| Crystal | Symmetry | Functional | Calculated E_gap [eV] | lab value |
|---|---|---|---|---|
| magnesium titanate perovskite | No. 62 | rSCAN | 2.92 | MgTiO3 (geikielite, R-3): band gap = 3.7 eV |
| Pd2In | No. 62 | r2SCAN+SOC | 0.00 | - |